Simulation summary

Within DFT-PBE, a Hf atom occupying a Na lattice site (site 1 of 3) in hexagonal BaNa4K in P-6m2, #187 (dopant: Hf, 12.5%) is found to have a density of states within about 0.4 eV of the Fermi level of 0.968 states/eV per atom.